{"compound": "TiMoSi", "space_group": "Fmmm", "method": "PET-OMAD-S (machine-learned potential)", "formation energy [eV per atom]": -0.61}
{"compound": "Ag₂SnTeO₆", "space_group": "R3", "method": "MACE-MPA-0 (machine-learned potential)", "formation energy [eV per atom]": -1.06}
{"compound": "Ga4AlN2Sb3", "space_group": "R3m", "method": "r2SCAN+SOC", "formation energy [eV per atom]": 0.11}
{"compound": "ZrSnS₂Se₂", "space_group": "Pm", "method": "r2SCAN meta-GGA", "remark": "doubtful: it includes the strain energy of another functional's geometry", "formation energy [eV per atom]": -1.01}
{"compound": "TiNb₅N₆", "space_group": "R32", "method": "DFT-LDA", "remark": "doubtful: it includes the strain energy of another functional's geometry", "formation energy [eV per atom]": -1.61}
{"compound": "In2SbBi", "space_group": "P-4m2", "method": "PET-MAD-S 1.6+D3(BJ) (machine-learned potential)", "formation energy [eV per atom]": -0.13}
{"compound": "VFeF₆", "space_group": "R-3", "method": "r2SCAN meta-GGA", "remark": "doubtful: the run may have ended in a false, metastable or unconverged electronic or spin state", "formation energy [eV per atom]": -2.93}
{"compound": "Al₃N₂P", "space_group": "I-4m2", "method": "r2SCAN meta-GGA", "formation energy [eV per atom]": -1.06}
{"compound": "V₂Pt₃Ir₃", "space_group": "P-6m2", "method": "PET-MAD-S 1.6 (machine-learned potential)", "formation energy [eV per atom]": -0.50}
{"compound": "SnMo₃Se₂Te₆", "space_group": "P3m1", "method": "TPSS", "remark": "doubtful: it includes the strain energy of another functional's geometry", "formation energy [eV per atom]": -0.24}
{"compound": "Sn₈PbGe", "space_group": "P4/m", "method": "WC", "formation energy [eV per atom]": 0.04}
{"compound": "BeCN₂", "space_group": "I-4m2", "method": "r2SCAN+D3(BJ)", "remark": "doubtful: it includes the strain energy of another functional's geometry", "formation energy [eV per atom]": -0.56}
{"compound": "K₂GaO₂F", "space_group": "P-3m1", "method": "DFT-LDA", "remark": "doubtful: it includes the strain energy of another functional's geometry", "formation energy [eV per atom]": -2.26}
{"compound": "HInS2", "space_group": "R3m", "method": "RPA@r2SCAN", "formation energy [eV per atom]": -0.53}
{"compound": "TiVCu₂Ge₄", "space_group": "P4mm", "method": "HSE06 hybrid DFT", "remark": "doubtful: it includes the strain energy of another functional's geometry", "formation energy [eV per atom]": -0.25}
{"compound": "WS₃", "space_group": "P4/ncc", "method": "TM", "remark": "doubtful: it includes the strain energy of another functional's geometry", "formation energy [eV per atom]": -0.29}
{"compound": "AgCu₆In", "space_group": "P-6m2", "method": "DFT (PBEsol)", "formation energy [eV per atom]": 0.04}
{"compound": "KCdAs", "space_group": "P4/nmm", "method": "r2SCAN meta-GGA", "formation energy [eV per atom]": -0.56}
{"compound": "KAg₂PTe₄", "space_group": "I-42m", "method": "r2SCAN meta-GGA", "formation energy [eV per atom]": -0.26}
{"compound": "InScO3", "space_group": "R3c", "method": "DFT (PBEsol)", "formation energy [eV per atom]": -2.59}
{"compound": "Tl₂LiYI₆", "space_group": "Fm-3m", "method": "DFT (PBEsol)", "formation energy [eV per atom]": -1.15}
{"compound": "VRu₂Zn", "space_group": "P4/mmm", "method": "r2SCAN meta-GGA", "formation energy [eV per atom]": -0.30}
{"compound": "CsLiHgF₆", "space_group": "P312", "method": "PBEsol+D3(BJ)", "formation energy [eV per atom]": -1.79}
{"compound": "YHfCu₄Al₂", "space_group": "P-6m2", "method": "HSE06 hybrid DFT", "formation energy [eV per atom]": -0.37}
{"compound": "YAu₂AgGa₂", "space_group": "P-3m1", "method": "DFT (PBEsol)", "formation energy [eV per atom]": -0.54}
{"compound": "In₄Ga₃Sb₃As₄", "space_group": "R3m", "method": "revTPSS", "remark": "doubtful: it includes the strain energy of another functional's geometry", "formation energy [eV per atom]": -0.10}
{"compound": "ZnSc4Zr", "space_group": "P4/mmm", "method": "rMS-RPBEl", "formation energy [eV per atom]": -0.11}
{"compound": "ordered TaGe₀.₇₅Sn₀.₂₅", "space_group": "Pm", "method": "DFT (PBEsol)", "formation energy [eV per atom]": 0.13}
{"compound": "In2Ga2PAs3", "space_group": "P3m1", "method": "DFT-LDA", "remark": "doubtful: it includes the strain energy of another functional's geometry", "formation energy [eV per atom]": -0.21}
{"compound": "Lu2WMo", "space_group": "P4mm", "method": "DFT-LDA", "formation energy [eV per atom]": 0.12}
{"compound": "HfAu2Al", "space_group": "P63/mmc", "method": "DFT (PBEsol)", "formation energy [eV per atom]": -0.53}
{"compound": "WTiAl₁₀", "space_group": "P312", "method": "r2SCAN meta-GGA", "formation energy [eV per atom]": -0.19}